tetragonal Sr$_8$VPt$_3$O$_{16}$ in I$\bar{4}$
functional: PBE+U
a-axis length: 5.553 Å
unit cell dimension c: 25.98 Å

AlS, sheet, on the lattice of AlSe
functional: r2SCAN meta-GGA
E$_{vac}$ − E$_{CBM}$: 3.41 eV

Au2CdSiSe4 in I-4
functional: DFT (PBEsol)
mass per unit volume: 7.118 g/cm3
average distance from each atom to its closest neighbor: 2.426 Å
a-axis length: 5.860 Å
unit cell dimension c: 11.55 Å
⟨d⟩ from the Au site to its 4 NNs: 2.581 Å

tetragonal SnCdO$_2$ in P4mm
functional: SCAN
electron band mass: 0.38 m_e

trigonal TaSi$_3$C$_4$ in P3m1
functional: SevenNet-0 (machine-learned potential)
remark: without LO-TO splitting
ω$_{max}$(Γ): 819 1/cm

hexagonal WS$_2$ (tungsten(IV) sulfide) in P6$_3$/mmc, -1.2% uniaxial strain along [11-20]
functional: GW (G₀W₀@PBE)
computed band gap: 1.35 eV
measured: WS2 (P63/mmc): band gap = 1.3 eV (single crystal, p-type)

orthorhombic MnNbO$_4$ in Cmmm
functional: MACE-MPA-0 (machine-learned potential)
remark: not the ground state
bulk modulus B: 157 GPa

rhombohedral Mo$_6$AgS$_8$ in R$\bar{3}$, +0.75% uniaxial strain along [1-100]
functional: DFT (PBE)
unit cell dimension c: 10.81 Å
mass per unit volume: 5.615 g/cm3
average distance from each atom to its closest neighbor: 2.422 Å
shortest center-to-vertex distance in the S coordination polyhedron: 2.403 Å
maximum first-shell bond length around sulfur: 2.478 Å
average strain perpendicular to the loading direction: -0.214 %
measured: unstrained Mo6AgS8 (rhombohedral, R-3): a = 9.32, c = 10.83 Å (hexagonal axes)

tetragonal Ba$_2$ZrSnO$_6$ in P4/mmm, +1.2% biaxial strain in the (001) plane
functional: DFT (PBEsol)
remark: without LO-TO splitting
ω$_{max}$(Γ): 729 1/cm

cubic KLaSn$_2$O$_6$ in Fm$\bar{3}$m
functional: r2SCAN meta-GGA
computed band gap: 2.29 eV

rhombohedral Ba$_3$RhCrO$_6$ in R$\bar{3}$c
functional: PBE+U
largest local spin magnetic moment μ$_{spin}$: 2.980 μB

orthorhombic TaTiN$_2$ in Imm2
functional: PW91
D(E) averaged from about 0.2 eV below to about 0.2 eV above E$_F$: 0.681 states/eV per atom
⟨v$_F$⟩: 2.474 10⁵ m/s

Hg2Mn3VO8 in P-1
functional: PBE+U
a-axis length: 6.280 Å
unit cell dimension b: 6.290 Å
unit cell dimension c: 6.294 Å

CaF2-type cobalt disilicide, -2% biaxial strain in the (001) plane
functional: DFT-LDA
lowest Γ-point phonon frequency excluding acoustic modes (imaginary reported as negative): 328.2 1/cm

orthorhombic In$_3$Ga in Cmmm, at 3 GPa
functional: DFT (PBEsol)
lowest Γ-point phonon frequency excluding acoustic modes (imaginary reported as negative): 36.85 1/cm

tetragonal Sr$_2$HfSnO$_6$ in P4/mcc
functional: HSE06@PBE
computed band gap: 5.44 eV

orthorhombic PtNi$_5$ in Cmmm, -1% uniaxial strain along [001]
functional: DFT (PBE)
a-axis length: 3.629 Å
unit cell dimension b: 10.83 Å
unit cell dimension c: 3.582 Å
mass per unit volume: 11.52 g/cm3
average distance from each atom to its closest neighbor: 2.502 Å
shortest center-to-vertex distance in the Ni coordination polyhedron: 2.478 Å

trigonal GaAl$_2$N$_3$ in P$\bar{3}$m1, +1.2% biaxial strain in the (10-10) plane
functional: DFT (PBEsol)
remark: without LO-TO splitting
ω$_{max}$(Γ): 745 1/cm

monoclinic SiSI$_2$ in C2/m
functional: rVV10
D(E) averaged from about 0.2 eV below to about 0.2 eV above E$_F$: 0.440 states/eV per atom

monoclinic SnSi$_3$Ge$_4$ in Pm
functional: PET-MAD-S 1.6 (machine-learned potential)
atomic volume: 23.2 A^3/atom

tetragonal Sr$_2$CaHf$_3$O$_9$ in P4/mmm, at 4.5 GPa
functional: DFT (PBEsol)
atomic volume: 13.3 A^3/atom

orthorhombic FeSb$_2$S$_4$ in Pnma, at 3 GPa
functional: B3LYP
remark: doubtful: the step to a band edge, which was taken from another method's bands, may not hold here
computed band gap: 1.58 eV

InGaAlN3 in P3m1
functional: SevenNet-0 (machine-learned potential)
bulk modulus B: 163 GPa

orthorhombic SnWO$_5$ in Pmc2$_1$
functional: DFT (PBE)
a-axis length: 3.770 Å
unit cell dimension b: 6.204 Å
unit cell dimension c: 10.84 Å
mass per unit volume: 5.010 g/cm3
average distance from each atom to its closest neighbor: 1.886 Å
shortest center-to-vertex distance in the W coordination polyhedron: 1.808 Å

monoclinic GeSi$_5$N$_8$ in Pm, +3% biaxial strain in the (001) plane, other dimensions held
functional: PBE+D3(BJ)
harmonic mean of the directional hole effective masses: 1.041 m_e

monoclinic CdSnSi$_2$O$_6$ in C2/c
functional: DFT-LDA
harmonic mean of the directional hole effective masses: 1.309 m_e

Zr2VWSe8, sheet, +3.6% biaxial strain in its plane
functional: DFT (PBE)
remark: not the ground state
WF: 5.31 eV

GaAl2B2As5 in Imm2, -1% uniaxial strain along [100]
functional: MACE-MPA-0+D3(BJ) (machine-learned potential)
strain energy: 0.589 meV per atom
uniaxial tensile stress (negative in compression): -1.002 GPa

orthorhombic Cd$_3$F$_2$Br$_2$Cl$_2$ in Fmmm, +2% uniaxial strain along [010]
functional: DFT (PBEsol)
remark: without LO-TO splitting
ω$_{max}$(Γ): 484 1/cm

rhombohedral BiS$_3$ in R3m
functional: DFT (PBE)
D(E) averaged from about 0.2 eV below to about 0.2 eV above E$_F$: 0.529 states/eV per atom
⟨v$_F$⟩: 4.034 10⁵ m/s

monoclinic CdBe$_3$F$_8$ in C2/m
functional: DFT (PBEsol)
remark: without LO-TO splitting
ω$_{max}$(Γ): 739 1/cm

cubic Cd$_4$TeS$_3$ in P$\bar{4}$3m, +0.8% uniaxial strain along [111]
functional: DFT (PBEsol)
computed minimum direct energy gap: 0.605 eV